Simulation summary

We ran HISS on near-interfacial aluminum vacancy in the Al$_2$O$_3$/Al$_{0.25}$Ga$_{0.75}$N(0001) system (6.0 Å into the Al0.25Ga0.75N from interface 1, the Ga face, (0001), of Al0.25Ga0.75N against Al2O3, at a site bonded to 4 N) (remark: one site in one model; a metastable level in HSE06; the defect moves or rebonds away from this site; a broken-symmetry spin state; the same calculation in HSE06 missed its lab check) and found that its +2/+1 trap level above the Al$_{0.25}$Ga$_{0.75}$N valence band edge is 1.02 eV. When an N vacancy near the interface of Si3N4 on the polar faces of Al0.25Ga0.75N (5.0 Å into the amorphous Si3N4 from interface 1, the metal face, (0001), of Al0.25Ga0.75N against Si3N4, at a site bonded to 3 Si) is calculated with HISS (remark: one site in one model; includes a wider rearrangement of the stack; the same calculation in HSE06 missed its lab check), the +1/0 trap level above the Al$_{0.25}$Ga$_{0.75}$N valence band edge is 3.03 eV and the 0/-1 trap level above the Al$_{0.25}$Ga$_{0.75}$N valence band edge is 3.72 eV.